According to r2SCAN, rhombohedral ordered Hf0.25Zr0.25Ti0.5N in R-3m has a cell length a of 3.124 Å, a cell parameter along the c axis of 30.37 Å, a density of 8.178 g/cc, an average nearest-neighbor distance ⟨d_NN⟩ of 2.182 Å and a shortest interatomic distance d_min of 2.150 Å.